Calculated properties

Within HSE06-D3(BJ)//r²SCAN+rVV10 with a CCSD(T) cluster correction, the etch step (*O)2SiF2 + HF(g) + NH3(g) → (*O)SiF3 + *OH + NH3(g) (HF breaking the Si-O back bond, with NH3 as the proton's relay) on amorphous SiO2 with 4.1 F per nm² (at the Si that starts bonded to F at 1.56, F at 1.58, O at 1.60 and O at 1.61 Å, whose 1.61 Å bond breaks, 1.45 nm² cell) (remark: r2SCAN+rVV10 missed its lab check on barriers; a barrierless path may exist; a higher saddle may lie on the way; a lower adsorbed state, with the proton already passed, may exist; one patch of a glass that a learned potential made; one site of one small amorphous model; the saddle covers only a later part of the step; the surface is metastable, as it has a lower form) is found to have an activation barrier (from the adsorbed state) of 0.25 eV and an overall barrier (largest rise from any state to a later one, desorption included) of 0.76 eV.
Within rev-vdW-DF2//r²SCAN+rVV10, the reaction Si-H* + SiMe3Cl → Si-Cl* + SiHMe3 (ligand's swap with surface hydrogen) on Si(100)-(2×1), with one H on each dimer atom (1.18 nm² cell) (remark: not checked against measurements; the saddle covers only part of the step) is found to have an activation barrier (from the adsorbed state) of 1.50 eV, a transition-state energy (relative to the separated reactants) of 1.19 eV, a reverse barrier (from the adsorbed products) of 1.29 eV and an overall barrier (largest rise from any state to a later one, desorption included) of 1.50 eV.